Computed values

InMgRh2 in #225 by DFT-PBEsol → EPC constant λ 0.090, mean free path l_e of conduction electrons at room temperature 33.81 nm